InLaNi2 (Pmma) was studied in DFT-r2SCAN, where its electronic density of states near the Fermi level (within about 0.4 eV) equals 0.644 states/eV per atom.

Within LDA (VWN), the (100) GaP surface (P42/mnm) (13.3 Å thin film) (remark: doubtful: it includes the strain energy of another functional's geometry) is found to have a surface formation energy of 0.66 J/m2. In the lab, GaP (F-43m) shows a surface energy of 2.6 J/m² (single crystal, (100) face, indentation bend fracture).

Within SCAN+rVV10, the point defect Cu_Ru in B2NiRu2 (P4/mbm) (substitution level 1/16) (remark: doubtful: it includes the strain energy of another functional's geometry) is found to have an energy of substitution of 0.70 eV.

The point defect Li_Fe in bcc Fe (substitution level 1/32) was studied in DFT-r2SCAN, where its unit-cell edge length a equals 2.867 angstrom, its mean distance between the dopant and its 8 nearest neighbours equals 2.469 angstrom and its relative change in mean atomic volume equals -0.049 %.

The point defect In_Ga (2-fold site) in Ga4NiSc (P21/m) (substitution level 1/16) was studied in optB88-vdW, where its electronic density of states near the Fermi level (within about 0.4 eV) equals 0.329 states/eV per atom.

Within LAK, TiCu3AgAl (Amm2) (remark: doubtful: it includes the strain energy of another functional's geometry) is found to have a TiCu4Al–TiAg4Al mixing energy (Cmmm endmembers as reference) of 57.83 meV atom⁻¹.

the (10-11) MgN2Zn2 surface (P-3m1) (12.8 Å thin film) was studied in DFT-PBEsol, where its ionization potential equals 4.01 eV.

Cu2PdY4Zn (R-3m) was studied in SevenNet-l3i5 (machine-learned potential) (remark: without LO-TO splitting), where its ω_max(Γ) equals 160 cm^-1.

Within GAM, the neutral point defect V_K in KO3Ta (C2/m) (30-atom host supercell, chemical potentials taken from the elemental phases) (remark: doubtful: it includes the strain energy of another functional's geometry) is found to have an E_f of 3.68 eV.

ordered Cd0.5Hg0.25Zn0.25Te (Pm) was studied in TM, where its calculated largest spacing between adjacent energy levels near the Fermi level equals 0.581 eV and its calculated HOMO-LUMO gap equals 0.581 eV.

Within HSE06+D3(BJ), the point defect Bi_Se (site 2 of 5) in ordered PtS0.2SeTe0.8 (P3m1) (substitution level 1/15) is found to have an electronic density of states near the Fermi level (within about 0.4 eV) of 0.235 states/eV per atom.

Within DFT-PBEsol, In substituting for Sn (site 1 of 3) in AuSn4Sb3 (Pmn21) (1 in 16) is found to have an energy of substitution of 0.01 eV.

A (100) film of BaCdBiF (about 9 Å thick (on the ordered crystal's own axes), with As for the outermost Bi) was studied in DFT-HSE06, where its ionization potential equals 2.85 eV.

Within PBEsol0, CaCd2O4Sn (Pmm2) is found to have a calculated VBM–CBM gap of 2.43 eV.

Within MACE-MPA-0 (machine-learned potential), the (100) AgFe2Pd8 surface (C2/m) (13.2 Å thin film) is found to have a surface formation energy of 1.75 J/m2.

The neutral point defect V_Se (4-fold site) in CsGaSe2 (C2) (32-atom host supercell, chemical potentials taken from the elemental phases) was studied in DFT-r2SCAN, where its E_f equals 2.58 eV.

A neutral Al-on-As antisite (site 2 of 3) in InAl5N3As3 (Cm) (36-atom cell, from the pure elements) was studied in vdW-DF3-opt1 (remark: doubtful: it includes the strain energy of another functional's geometry), where its E_f equals 2.25 eV.

Within PBEsol+DMFT, the (101) CoHf4P surface (P4/mcc) (4.0 Å thin film) is found to have a maximum long-time d-shell magnetic moment in the paramagnetic phase of 0.089 Bohr magnetons, a largest instantaneous d-shell magnetic moment of 1.433 Bohr magnetons and a m*/m_band of 1.042.

The point defect Sc_Ir in CsCl-type AlIr (Sc doping level: 6.25%) was studied in DFT-r2SCAN, where its unit-cell edge length a equals 3.013 angstrom, its mean distance between the dopant and its 8 nearest neighbours equals 2.710 angstrom and its relative change in mean atomic volume equals 1.993 %.

Within v2-sregTM, the (001) surface of IrAl3 (Cmcm) (12.7 Å film) is found to have an electronic density of states near the Fermi level (within about 0.2 eV) of 0.394 states/eV per atom.

ordered Hf0.5Ti0.5Si (C2) was studied in RPA@r²SCAN, where its TiSi–HfSi mixing energy (Cmcm endmembers as reference) equals 22.68 meV atom⁻¹.

Within BEEF-vdW, the point defect Sb_Ni in ClHNiO (Cm) (substitution level 1/9) (remark: doubtful: it includes the strain energy of another functional's geometry) is found to have an energy of substitution of 0.33 eV.

Within HISS, the (11-20) BInP2 surface (R3m) (9.1 Å thin film) (remark: doubtful: this k-mesh is coarse for a metal) is found to have an electron affinity (EA) of 4.08 eV.

Within r²SCAN+D3(BJ)-ATM, AgSb4Sn5 (Fmmm) is found to have an electronic density of states near the Fermi level (within about 0.4 eV) of 0.453 states/eV per atom.

Within DFT-r2SCAN, BaFPRu (P4/nmm) is found to have a unit-cell edge length a of 4.082 angstrom, a c-axis length of 9.363 angstrom, a calculated density of 6.139 g/cm^3, a nearest-neighbor distance averaged over all atoms of 2.471 angstrom and a shortest interatomic contact of 2.334 angstrom.

CoHfPt2 (I4/mmm) was studied in DFT-PBEsol, where its unit-cell edge length a equals 3.883 angstrom, its c-axis length equals 7.917 angstrom, its calculated density equals 17.46 g/cm^3, its nearest-neighbor distance averaged over all atoms equals 2.746 angstrom and its shortest interatomic contact equals 2.746 angstrom.

Within DFT-PBEsol, the neutral point defect V_Si (next to 3 Mn, 1 Si and 5 Y) in MnSi2Y2 (C2/m) (30-atom host supercell, chemical potentials taken from the elemental phases) is found to have an E_f of 3.67 eV.

The (100) surface of Sr2Ag2NiO2Se2 (I4/mmm) (7.9 Å film) was studied in DFT-r2SCAN, where its surface formation energy equals 0.94 J/m2.

Within DFT-PBEsol, the point defect O_P (site 3 of 4) in As3Ga2In5P4 (Cm) (substitution level 1/12) (remark: doubtful: the moment doesn't fit the electron count, so bands are partly filled on this k-mesh) is found to have a net spin magnetisation per cell of 0.750 Bohr magnetons and a largest atomic spin magnetic moment of 0.041 Bohr magnetons.

the (110) FeGa2Y8 surface (C2/m) (9.5 Å thin film) was studied in DFT-HSE06, where its WF equals 3.11 eV.

InScTe2 (R-3m) was studied in DFT-PBEsol (remark: without LO-TO splitting), where its ω_max(Γ) equals 242 cm^-1.

Within DFT-r2SCAN, the (11-20) Cd2MgSe3 surface (P-3m1) (7.9 Å thin film) is found to have an electron affinity (EA) of 4.53 eV.